First-principles data

r2SCAN+U run on MgV4O10 [P-1], (001) surface, ending in half a plane of Mg over O finished: moment within spheres of topmost atoms (V) = 0.66 μB
r2SCAN+rVV10 with HSE06 band edges run on titanium trisulfide [P21/m], O substitutional on S, Wyckoff 2e, fractional coordinates (0.74, 0.25, 0.45), defect formation energy minimized over allowed chemical potentials finished: formation energy with Fermi level in mid gap = 1.28 eV
hybrid DFT (HSE06) run on PtO2 [P-3m1] finished: calculated layer band gap = 3.47 eV
r2SCAN+rVV10 with HSE06 band edges run on SrIn2Se4 [Fddd], Se vacancy, Wyck. 32h, x/a = 0.0, y/b = 0.09, z/c = 0.5, allowed chemical potentials that minimize the defect's E_f (remark: further charges may be stable) finished: formation energy with Fermi level at valence band top (charge +2) = -0.76 eV, formation energy with Fermi level at valence band top (charge +1) = 0.63 eV, formation energy with Fermi level at valence band top (charge 0) = 1.46 eV, formation energy with Fermi level at valence band top (charge -1) = 3.81 eV, formation energy with Fermi level at valence band top (charge -2) = 6.41 eV
r2SCAN with HSE06 band edges run on β-silicon nitride, interstitial As (remark: further charges may be stable) finished: transition level above valence band (0/-1) = 3.35 eV, transition level below conduction band (0/-1) = 2.42 eV, transition level above valence band (-1/-3) = 4.48 eV, transition level below conduction band (-1/-3) = 1.29 eV
DFT (r2SCAN) run on cubic silicon diphosphide (100), outermost layer P, subsurface Si finished: surface energy = 0.61 J/m2
r2SCAN+rVV10 run on Cs10PdP4S16 [P42/mmc] finished: energy above hull = 0.0 meV/atom, cohesive energy = 3.59 eV/atom, density = 3.48 g/cm³
hybrid DFT (HSE06) run on Te2SeO7 [Pmn21], C on O's site, site 2a at 0 0.66 0.56 finished: transition level above valence band (+2/0) = 1.98 eV, transition level below conduction band (+2/0) = 2.57 eV, transition level above valence band (0/-1) = 2.34 eV, transition level below conduction band (0/-1) = 2.20 eV, transition level above valence band (-1/-2) = 2.74 eV, transition level below conduction band (-1/-2) = 1.81 eV